Calculated properties

gallium zinc oxide (amorphous, 5 Ga per 1 Zn), O atom (of a hydroxyl; neighbours Ga at 1.96 Å (which has 5 O), Ga at 2.02 Å (5 O), Ga at 2.30 Å (5 O); H at 0.974 Å; 0.97 Å from the defect) at interstitial H (charge -1; as a hydroxyl; nearest metals Ga at 2.5 Å, Ga at 2.6 Å, Ga at 2.6 Å, Ga at 2.7 Å and Ga at 2.8 Å) by HSE06 on r2SCAN geometries (remark: such values missed their lab check; a learned potential made the glass; metals trap two of the electrons, and in HSE06 such forms are almost never as stable as charge +1) => ¹⁷O quadrupole coupling C_Q (eQV_zz/h) -6.85 MHz, EFG asymmetry parameter η 0.36
Zn-Si co-doped wurtzite AlN with 16.7% Zn and 16.7% Si on the cation sites, (0001) layer biaxially strained by -2%, one quasi-random Al32Zn8Si8N48 structure, one polar domain by LDA (remark: not checked against measurements) => e33 1.01 C/m², e31 -0.72 C/m², e15 -0.50 C/m², clamped-film piezoelectric coefficient e31,f -1.00 C/m²